Sn2Ba [P-3m1], (0001) surface plane / r²SCAN / surface energy per unit area: 0.67 J/m²
Tb4O4S3 [Amm2], (013) surface / r²SCAN / surface energy per unit area: 0.97 J/m²
InCu4Lu [P63mc], (11-20) surface plane / r²SCAN / surface energy per unit area: 1.63 J/m²
Ta2InBiO8 [P-1], (-111) surface plane / r²SCAN / surface energy per unit area: 1.04 J/m²
Ga4Co3Mn [P4/mmm], (104) surface plane / r²SCAN / surface energy per unit area: 1.43 J/m²
Zr2RuGa3 [Cm], (31-2) surface / r²SCAN / surface energy per unit area: 1.50 J/m²
LuGe2 [Cmcm], (111) surface plane / r²SCAN / surface energy per unit area: 0.88 J/m²
K2Zn3SiAs4 [C222], (010) surface / r²SCAN (remark: may be polar) / surface energy per unit area: 0.71 J/m²